isolated Sb adatom at the A-type step (square microfacet) of Hf(0001) | transition-state theory on r²SCAN+rVV10 with PBEsol's prefactor (remark: this method missed its lab check on barriers; the program warned about an electronic state; the slab's magnetism may be an artefact; only a scale, as the barrier is under 3 kT) | on-terrace surface-diffusion hopping rate per path at 25 °C: 1.1e+11 s⁻¹ | on-terrace surface-diffusion hopping rate per path at 100 °C: 1.8e+11 s⁻¹ | on-terrace surface-diffusion hopping rate per path at 250 °C: 3.2e+11 s⁻¹ | on-terrace surface-diffusion hopping rate per path at 400 °C: 4.4e+11 s⁻¹